MgAl (Fd$\bar{3}$m, no. 227); rSCAN; volume per atom: 19.0 A^3/atom
BaSrTi$_2$O$_6$ (BST 50/50) (Pm, no. 6); PET-MAD-S 1.6 (machine-learned potential); volume per atom: 12.5 A^3/atom
GaB$_3$N$_2$P$_2$ (P3m1, no. 156); DFT-LDA; m$_e$*: 0.40 m₀
Sn$_2$CSi$_5$ (Cm, no. 8); MACE-MPA-0 (machine-learned potential); lowest q = 0 optical phonon frequency ν$_{opt}$ (minus sign if imaginary): 62.93 1/cm
PbSe (lead(II) selenide) (Cmcm, no. 63); HSE06@PBE; theoretical band-gap energy: 1.17 eV [experiment: PbSe (phase not stated): band gap 0.27 eV (300 K, at L point)]
NaCsGeF$_6$ (F$\bar{4}$3m, no. 216); r2SCAN meta-GGA (remark: doubtful: it includes the strain energy of another functional's geometry); ΔH$_f$: -2.93 eV per atom
Cu2SnGeO6 (R3); DFT (PBEsol); largest local magnetic moment (spin contribution): 0.653 μB
AlCu (Pm$\bar{3}$m, no. 221), initial space group P4/mmm; EAM (force field); ΔE relative to the CsCl-type structure: 0.00 meV/atom